First-principles data

formula	symmetry	theory	strongest IR peak position [1/cm]	intensity of the strongest infrared line [km/mol]	combined IR intensity of all vibrational modes [km/mol]	ωLO,max [1/cm]	experimental value
Ca2La2MgTi3O12	P1	r2SCAN	115	4561	28921	774	-
Tl2SiS3	P-1	r2SCAN+rVV10 and r2SCAN	490	712	2261	590	-
Sr2Zn2O2SeS	P3m1	r2SCAN	338	995	3447	611	-
K3NaMo2O8	P-3m1	r2SCAN	842	2599	5346	955	-
LiPdGaF6	P-31c	r2SCAN and HSE06	412	549	2543	594	-
thallium bromide	Cmcm	r2SCAN+rVV10 and r2SCAN	59	81.0	212	121	TlBr (Pm-3m): zone-centre LO phonon = 101 cm⁻¹ (infrared reflectivity oscillator fit)
ZnGa2Te3Se	P1	r2SCAN+rVV10 and r2SCAN	190	209	1171	246	-
YWN3	Ama2	r2SCAN	595	2122	9052	1000	-